DFT results

Compound, Case, Theory, Remark, "Decades of uptake selectivity, oxidised Cu over SiO2, at 150 °C"
Cu2O(100) with 5.6 bridging OH per nm² (a model of copper's native oxide) versus amorphous SiO2 with 4.1 OH per nm², "initial uptake of tricarbonyl(trimethylenemethane)ruthenium after the inhibitor acetylacetone (enol) (100 Pa; a full layer wherever it stays), precursor at 10 Pa", transition-state theory on HSE06-D3(BJ)//r²SCAN+rVV10 (no better than guessing on published processes), "r2SCAN+rVV10 missed its lab check on sticking probabilities; first steps on ideal surfaces, not a film's selectivity; one patch of a glass that a learned potential made; the reference surface relaxed to a lower form; the slab has a lower form; this approach missed its lab check on selectivity; uptake on oxidised Cu is rough", -20.5